DFT results

- amorphous HfO₂ with 6.7 OH/nm², reaction [C4H9S]* + InMe3 → Me* + [C4H9S]InMe2 (InMe3 = trimethylindium) at a full inhibitor layer of butanethiol (bound by BuSH + OH* → C4H9S* + H2O; 3.3 per nm²), 1.19 nm² slab cell, gas phase at 10 Pa: transition-state theory on rev-vdW-DF2//r2SCAN+rVV10 (remark: not checked against measurements; from a constrained structure, not a true saddle; one patch of a glass that a learned potential made; the products lie above the transition state; the separated products may be too high; with estimated vibrations) log10 of the net rate per site in s⁻¹, ignoring competing reactions (150 °C) -3.5, log10 of the net rate per site in s⁻¹, ignoring competing reactions (250 °C) -3.2, log10 of the net rate per site in s⁻¹, ignoring competing reactions (350 °C) -3.0